AuCuSn<sub>2</sub> [P-3m1, #164] by DFT-r2SCAN -> density of electronic states g(E) within roughly 0.4 eV on either side of the Fermi level 0.307 states/eV per atom
Mn3IrSi [P213], (110) surface, 8.8 Å film by DFT-r2SCAN -> net magnetic moment μ 2.41 μB per atom
MgCuAs [P6<sub>3</sub>mc, #186], (11-20) face, thickness t = 8.2 Å by DFT-r2SCAN -> γ<sub>surf</sub> 0.90 J/m^2
MgCd3Ga5 [Fmm2] by WC (remark: doubtful: it includes the strain energy of another functional's geometry) -> formation energy from the elements -0.01 eV atom⁻¹
TiMnO<sub>4</sub> [I-4m2, #119], Fe-for-Mn substitution, sublattice concentration 1/5 by DFT-HSE06 (remark: doubtful: it includes the strain energy of another functional's geometry) -> substitution energy E<sub>sub</sub> 1.54 eV
La2Hf2O5Se2 [I4/mmm], (101) surface, 8.0 Å film by r²SCAN+rVV10 -> γ<sub>surf</sub> 1.12 J/m^2
Rh<sub>2</sub>In<sub>3</sub>, thin film exposing the (0001) face, film thickness ~11 Å by WC -> density of electronic states g(E) within roughly 0.2 eV on either side of the Fermi level 0.548 states/eV per atom
Cd<sub>3</sub>STe<sub>2</sub> [Imm2, #44] by DFT-PBEsol -> computed minimum direct energy gap 0.455 eV
Cu<sub>3</sub>Au<sub>2</sub>Sn [C2, #5] by PET-OMAD-S (machine-learned potential) -> cell volume per atom 15.0 Å^3/atom
In<sub>6</sub>AsSb<sub>5</sub> [C2, #5], neutral Sb vacancy (site 5 of 5), 36-atom supercell, referenced to the pure elements by DFT-r2SCAN -> energy of formation 2.75 eV
BaCaAl<sub>4</sub>O<sub>8</sub> [Pm, #6] by BLYP (remark: doubtful: it includes the strain energy of another functional's geometry) -> formation energy from the elements -3.16 eV atom⁻¹
CsCaInBr<sub>6</sub> [P312, #149], (11-20) face, thickness t = 3.6 Å by DFT-r2SCAN -> valence band maximum below the vacuum level 6.64 eV
BaMgPt2Al [I-4m2], (100) surface, 8.6 Å film by DFT (LDA) (remark: doubtful) -> density of electronic states g(E) within roughly 0.2 eV on either side of the Fermi level 0.464 states/eV per atom
YRhPt2 [P4/mmm], neutral Y-on-Pt antisite, 32-atom cell, from the pure elements by DFT-HSE06 (remark: doubtful: it includes the strain energy of another functional's geometry) -> energy of formation -0.27 eV
PtAl<sub>4</sub>Si [R-3m, #166], (10-10) face, thickness t = 7.3 Å by optB88-vdW -> work function Φ 4.55 eV
SiBiTe<sub>3</sub> [P-31m, #162], two-dimensional crystal, 2 ML by rVV10 -> electron affinity χ 4.29 eV
Zn<sub>2</sub>WO<sub>4</sub> [C2/c, #15], P-for-O substitution (3-fold site), sublattice concentration 1/16 by DFT-PBEsol -> substitution energy E<sub>sub</sub> 5.04 eV
Ta<sub>5</sub>Rh<sub>4</sub>Pt [P4/mmm, #123], (1 0 1) face, thickness t = 8.4 Å by DFT-HSE06 (remark: doubtful: it includes the strain energy of another functional's geometry) -> γ<sub>surf</sub> 2.79 J/m^2
TaW3S2Se6 [Pmm2], neutral W-on-S antisite, 24-atom cell by r²SCAN+rVV10 -> average outward displacement of the defect's nearest neighbors 0.017 angstrom, maximum host-atom displacement 0.191 angstrom
monoclinic sodium hydroxide, neutral H vacancy, 24-atom supercell, referenced to the pure elements by DFT-PBEsol -> energy of formation 2.93 eV
bridgmanite (magnesium metasilicate), Mo-for-Mg substitution, sublattice concentration 1/8 by GW (G₀W₀@r²SCAN) -> computed maximum bandgap in the neighbourhood of the Fermi energy 4.243 eV, computed occupied-unoccupied gap 4.243 eV [measured: undoped MgSiO3 (enstatite, Pbca): band gap 8.8 eV (300 K, normal-incidence specular reflectance)]
aluminum (Al) [R-3m, #166], (11-20) face, thickness t = 11.4 Å by vdW-DF-cx (remark: doubtful) -> density of electronic states g(E) within roughly 0.2 eV on either side of the Fermi level 0.393 states/eV per atom
Ga<sub>3</sub>PAsSb [Cmc2<sub>1</sub>, #36] by r²SCAN+SOC -> electron effective mass m* 0.10 m_e
TaMoSSe3 [P3m1], neutral Ta vacancy (next to 3 S and 3 Se), 48-atom cell, from the pure elements by PET-OMAD-S (machine-learned potential) (remark: doubtful: it includes the strain energy of another functional's geometry) -> energy of formation 4.56 eV
Cs<sub>3</sub>AgF<sub>4</sub> [Immm, #71], neutral Ag vacancy, 32-atom supercell, referenced to the pure elements by r²SCAN+D3(BJ)-ATM -> energy of formation 0.74 eV
Mg2Au3Bi [P4/mmm], (110) surface, 4.7 Å film by HSE12s (remark: doubtful) -> work function Φ 3.89 eV
2H-vanadium disulfide, two-dimensional crystal, 3 ML by DFT (LDA) -> density of electronic states g(E) within roughly 0.2 eV on either side of the Fermi level 0.993 states/eV per atom, maximum local spin moment 0.001 μ_B
NbRu<sub>3</sub> [I4/mmm, #139] by DFT-HSE06 -> computed bandgap energy 0.00 eV [measured: NbRu3 (phase not stated): band gap 0 eV (a metal, no gap)]
Mn<sub>3</sub>Fe<sub>2</sub>Co<sub>2</sub> [R-3m, #166] by MEAM (force field) -> G<sub>Hill</sub> 54.07 GPa, Young's modulus E in the Hill approximation 146.3 GPa, single-crystal elastic constant C11 255.5 GPa, single-crystal elastic constant C12 126.7 GPa, single-crystal elastic constant C13 113.8 GPa, single-crystal elastic constant C33 267.4 GPa
BaMg [P4/mmm] by rev-vdW-DF2 (remark: doubtful: it includes the strain energy of another functional's geometry) -> formation energy from the elements -0.09 eV atom⁻¹
Zn<sub>2</sub>GeSiN<sub>4</sub> [Pm, #6], neutral N-on-Zn antisite (4-fold site), 32-atom supercell, referenced to the pure elements by DFT (LDA) (remark: doubtful: it includes the strain energy of another functional's geometry) -> energy of formation 4.50 eV
monoclinic zinc diarsenide by DFT-PBEsol -> formation energy from the elements -0.10 eV atom⁻¹ [measured: formation enthalpy -41.8 kJ/mol (single crystal, 298.15 K)]